Computed values

Calculations on the reaction O-Si(OMe)3* + H2O → O-Si(OH)(OMe)2* + MeOH (co-reactant's ligand exchange; following O-H* + Si(OMe)4 → O-Si(OMe)3* + MeOH; the grafted Si is bonded to one O of the surface) on (101) face of α-cristobalite (SiO$_{2}$) bearing 4.9 single silanols (≡Si–OH) per square nanometre (1.63 nm² cell) with transition-state theory on HSE06-D3(BJ)//r2SCAN+rVV10 with a ωB97M-V cluster correction (remark: r2SCAN+rVV10 missed its lab check on barriers; a higher saddle may lie on the way) yield a log10 of the number of barrier crossings per second per free site from the gas at 1 Torr and 100 °C of -8.3, a log10 of the number of barrier crossings per second per free site from the gas at 1 Torr and 200 °C of -6.6, a log10 of the number of barrier crossings per second per free site from the gas at 1 Torr and 300 °C of -5.5, a log10 of the number of barrier crossings per second per free site from the gas at 1 Torr and 400 °C of -4.7, a log10 surface reaction rate constant (s⁻¹, from the adsorbed state, 100 °C) of -6.7 and a log10 surface reaction rate constant (s⁻¹, from the adsorbed state, 200 °C) of -3.1.